First-principles data

Q: What does PBE give for monoclinic Y2GeSiO7 (space group Cm, No. 8) (remark: without LO-TO splitting)?
A: The highest zone-center phonon frequency is 989 cm-1.